{"compound": "TaIr2Cu", "space_group": "I4/mmm, tetragonal", "system": "+0.8% isotropic strain within the (001) plane", "method": "GGA-PBEsol", "lowest optical phonon frequency at Γ (imaginary shown as negative) [cm⁻¹]": 137.9}
{"compound": "ZrCuGa2", "space_group": "P4/nmm, tetragonal", "method": "GGA-PBEsol", "lowest optical phonon frequency at Γ (imaginary shown as negative) [cm⁻¹]": 71.44}
{"compound": "copper(I) nitride", "space_group": "Pm-3m, cubic", "system": "+1.5% axial strain in the [111] direction", "method": "AM05", "lowest optical phonon frequency at Γ (imaginary shown as negative) [cm⁻¹]": 84.04}
{"compound": "MgLa2HfO6", "space_group": "C2/m, monoclinic", "method": "r2SCAN+D3(BJ)-ATM", "lowest optical phonon frequency at Γ (imaginary shown as negative) [cm⁻¹]": 88.48, "mean clamped-ion dielectric constant": 4.386, "orientationally averaged refractive index in the long-wavelength limit": 2.094}
{"compound": "cobalt digermanide", "space_group": "Fm-3m, cubic", "method": "HISS", "lowest optical phonon frequency at Γ (imaginary shown as negative) [cm⁻¹]": 188.8}
{"compound": "BaLaCoO4", "space_group": "I4mm, tetragonal", "method": "r²SCAN", "lowest optical phonon frequency at Γ (imaginary shown as negative) [cm⁻¹]": 96.79}
{"compound": "RbCaCl3", "space_group": "Pm-3m", "method": "HSE", "lowest optical phonon frequency at Γ (imaginary shown as negative) [cm⁻¹]": 11.00}
{"compound": "NaAgAlF6", "space_group": "C2, monoclinic", "method": "SevenNet-l3i5 (machine-learned potential)", "remark": "doubtful", "lowest optical phonon frequency at Γ (imaginary shown as negative) [cm⁻¹]": 72.60}